First-principles data

compound & symmetry & system & method & remark & result \\
\hline
NbPtSi & Pnma & r²SCAN geometry, b < a < c setting & PBEsol + Boltzmann transport with a constant relaxation time & the same calculation in r2SCAN missed its lab check on Hall coefficients for a constant mean free path & ordinary weak-field Hall coefficient at 295 K (negative if electron-like) (field along a) -3.31 ×10⁻¹⁰ m³/C; ordinary weak-field Hall coefficient at 295 K (negative if electron-like) (field along b) -7.07 ×10⁻¹⁰ m³/C; ordinary weak-field Hall coefficient at 295 K (negative if electron-like) (field along c) 1.64 ×10⁻¹⁰ m³/C; ordinary weak-field Hall coefficient at 295 K (negative if electron-like) (averaged over directions) -2.91 ×10⁻¹⁰ m³/C \\
zinc-blende SiC & - & Ga atom occupying a Si lattice site, ground-state structure at each charge state q & HSE06 & not checked against measurements & relaxation volume (charge 0) 4.5 Å³; slope of the formation energy with tensile biaxial strain in the (001) plane (charge 0) -87 meV/%; slope of the formation energy with tensile strain under uniaxial stress along [110] (charge 0, minimum over orientations) -67 meV/%; slope of the formation energy with tensile strain under uniaxial stress along [110] (charge 0, maximum over orientations) -25 meV/% \\
(100) face of bare copper & - & ordered monolayer of the thiol C4H10S (R-SH → RS* + ½ H2, R = butyl) & optB88-vdW on rev-vdW-DF2 geometries & not checked against measurements; without the metal adatoms that real thiolates bind; a small difference, which magnifies errors & reaction energy per added molecule (on going from 3.94 to 4.51 per nm², negative if favourable) -1.9 eV; reaction energy per added molecule (on going from 4.51 to 5.26 per nm², negative if favourable) -1.4 eV \\
gaseous Ni(allyl)2 & - & name: bis(allyl)nickel & binary-encounter-Bethe (BEB) theory on Hartree-Fock orbitals with an ωB97M-V threshold & not checked against measurements; Hartree-Fock's electronic state may differ from DFT's & total electron-impact ionization cross section at 50 eV 16.0 Å²; total electron-impact ionization cross section at 70 eV 17.1 Å²; total electron-impact ionization cross section at 100 eV 17.0 Å²; total electron-impact ionization cross section at 200 eV 14.1 Å²; total electron-impact ionization cross section at 500 eV 8.74 Å²; total electron-impact ionization cross section at 1000 eV 5.44 Å² \\
bare TiN(100) & - & reaction [C2H5O]* + Mo(NtBu)2(NMe2)2 → NMe2* + [C2H5O]Mo(NtBu)2(NMe2) (Mo(NtBu)2(NMe2)2 = bis(tert-butylimido)bis(dimethylamido)molybdenum) at a full inhibitor layer of ethanol (bound by EtOH → C2H5O* + ½ H2; 6.7 per nm²), less one molecule per cell,, 1.78 nm² cell & optB88-vdW//r²SCAN+rVV10 & not checked against measurements & reaction energy (from the separated reactants to the adsorbed products) -0.56 eV; reaction energy (from the separated reactants to the separated products) 0.42 eV \\
single V atom on freestanding 1T-SnS$_{2}$ monolayer with two S vacancies at nearest sites on opposite faces & - & adatom binding site, substrate supercell of 46 atoms & r²SCAN+rVV10 & - & highest filled level relative to the vacuum (on the atom's side) -5.41 eV; lowest empty level relative to the vacuum (on the atom's side) -5.15 eV \\
the aqueous cleavage of the Si-N bond of SiH-NH at a corner of the cage Si4(NH)6, whose other corners bear H (a cluster model of silicon nitride) by OH⁻ & - & 3 further explicit waters, etchant at 1 mol/L, associative path & ωB97M-V/C-PCM//B3LYP-D4 & this method missed its lab check; ωB97M-V's Si-N barriers are far below those from measured etch rates & Gibbs energy barrier at 25 °C (largest rise from the reactants or any minimum reached first) 44.9 kJ/mol; log10 of the Eyring rate per bond in s⁻¹ (25 °C, 1 mol/L of etchant) 4.9 \\
Si(111) with a monolayer of H (one on each outermost Si atom) & - & etch step (*Si)SiHCl2 + HCl(g) → *SiH + SiHCl3(g) (HCl breaking the last Si-Si back bond), cell area 1.15 nm² & r²SCAN+rVV10 & - & length of the new Si-H bond in the product 1.50 Å \\
thermal ALD of NiSi on Ni/Si-terminated NiSi(111) from Ni(iPr-amd)2, then SiH4, then H2 & - & doses: 10 Pa for 2 s then 100 Pa for 10 s then 100 Pa for 10 s, with 5 s purges, iPr-amd: N,N'-diisopropylacetamidinate & a mean-field microkinetic model on r²SCAN+rVV10//rev-vdW-DF2 (worse than guessing on published processes) & this model missed its lab check; growth from the precursor alone may be false; the precursor already loosens a ligand as it lands; the model has no sink for the precursor's carbon, so any that stays limits growth; self-limited growth, off the film's composition, with solid SiC favoured & net Ni growth per cycle (400 °C) 0.40 atoms/nm²; net Si growth per cycle (400 °C) 0.79 atoms/nm² \\
antipolar orthorhombic (Pbca) ZrO2 & - & clamped to the polar phase's (111) plane at +1% biaxial strain, in its own lowest orientation & r²SCAN+rVV10 & - & volume per cation site 34.13 Å³; mean in-plane stress (positive if tensile) 4.7 GPa \\
adsorbed MoF$_{6}$ on a-Si$_{2}$N$_{2}$O with coverages of 1.7 nm⁻² NH$_{2}$, 3.4 nm⁻² OH and 3.4 nm⁻² NH & - & molecular adsorbate, areal density 0.85 nm⁻² & r²SCAN+rVV10 & one small patch, and a learned potential made the glass; the surface is metastable, as it has a lower form & shortest bond from adsorbate Mo to surface N 2.25 Å; shortest hydrogen bond (O-H···F, from the surface's H to the acceptor) 1.86 Å; largest change in Mo-F bond length on adsorption 0.078 Å \\
InAs & F-43m & Sb on As's site at the intrinsic stacking fault on (111), charge 0 & r²SCAN (VASP) & not checked against measurements & segregation energy (on the site nearest the fault plane, negative if bound) -0.007 eV \\